{"compound": "Hg3Pb2Te5", "space_group": "No. 119", "system": "lattice fixed to that of Cd2Hg3Te5", "method": "r2SCAN0", "computed min. direct gap [eV]": 1.775}